Calculated properties

Formula & System & Method & Remark & Theoretical VBM-referenced mean energy of the in-gap impurity band (IB) [eV] & Theoretical lower edge of the impurity band (IB) in the bandgap relative to EV [eV] & Theoretical E_max(in-gap impurity band) − Ev [eV] & Occupancy of the in-gap impurity band [%] & O character of the in-gap impurity band [%] & Combined contribution of the sites adjacent to the O dopant to the in-gap defect band [%] \\
\hline
4H-SiC (P63mc) with O on 6.25% of the C sites (3.0×10²¹ cm⁻³) & periodic array of neutral dopants, site beside 4 Si (hexagonal), at the undoped r2SCAN lattice, site symmetry m, no spin-orbit coupling & HSE06 on r²SCAN geometries & not checked against measurements; the structure may be peculiar to so small a cell; another form is close in energy, and other methods may prefer it & 1.42 & 0.35 & 1.96 & 100 & 5 & 45 \\